DFT results

crystal	space group	case	functional	remark	result
ScCo3B2	P6/mmm	Ta substituting for Sc, 1 in 6	r²SCAN	-	unit-cell parameter a 4.844 angstrom; unit cell dimension c 2.946 angstrom; mean distance between the dopant and its 20 nearest neighbours 2.816 angstrom; change in average atomic volume -0.634 %
TiNbGaAl	Pmmm	Sn dopant on an Al site (Sn_Al), site fraction 1/8	HSE06	-	near-Fermi-level density of states (DOS, window half-width ≈ 0.4 eV) 0.411 states/eV per atom
Ti4CrWGa4	P4/m	-	TM	-	near-Fermi-level density of states (DOS, window half-width ≈ 0.4 eV) 0.634 states/eV per atom; spin polarization around the Fermi energy -19.54 %; largest single-site spin moment (m_max) 2.782 μ_B; mixing energy relative to Ti2CrGa2 and Ti2WGa2 in the P4/mbm structure -16.08 meV/atom
Nb7AlB6	C2	middle pair	r2SCAN+D3(BJ)	doubtful: it includes the strain energy of another functional's geometry	pair interaction energy E_int (negative values indicate attraction) -0.618 eV
SnGe6Se3Te4	Cm	neutral Ge monovacancy (V_Ge) (site 4 of 6), 42-site supercell	rVV10	-	mean radial displacement of the defect's first coordination shell (positive outward) 0.231 angstrom; maximum change in position of a host atom 0.279 angstrom
Na2CdSiSe4	I-42m	neutral interstitial Cu (Cu_i), 32-atom supercell, referenced to the pure elements	HSE06	doubtful: it includes the strain energy of another functional's geometry	formation energy E_f 2.12 eV
SrAu2Ag2	I4/mmm	(100) face, 4.1 Å thick	PBEsol	doubtful	near-Fermi-level density of states (DOS, window half-width ≈ 0.2 eV) 0.267 states/eV per atom
Y2ScAu	Imm2	(010) surface, 5.1 Å film	MS-B86bl	-	work function Φ 3.13 eV
RbLiBr2	Immm	(100) surface, 6.4 Å film	HISS	-	calculated bandgap energy 5.24 eV
TaGaOCl4	C2	atomically thin sheet, 1L	HISS+SOC	-	electron affinity 4.71 eV
Al4P2AsSb	P3m1	neutral Al vacancy (next to 1 As and 3 Sb), 72-atom cell	LDA	doubtful: the moment doesn't fit the electron count, so bands are partly filled on this k-mesh	total magnetic moment per cell 0.503 μ_B; largest single-site spin moment (m_max) 0.030 μ_B
Ta3V2CN4	P-6m2	Ti substituting for Ta (site 1 of 2), 1 in 12	r2SCAN+D3(BJ)	-	ΔE_sub -0.41 eV